formula; symmetry; theory; remark; Sn2O3–Ge2O3 mixing energy (R-3 endmembers as reference) [meV per atom]
SnGeO3; R-3; HSE06; doubtful: it includes the strain energy of another functional's geometry; 96.08